DFT results

Within r²SCAN+rVV10 with HSE06 band edges, La<sub>2</sub>SiO<sub>5</sub> (100)/AlF<sub>3</sub> (11-20) is found to have a VBO (La<sub>2</sub>SiO<sub>5</sub> − AlF<sub>3</sub>) of 5.00 eV and a CBO (La<sub>2</sub>SiO<sub>5</sub> − AlF<sub>3</sub>) of 0.497 eV.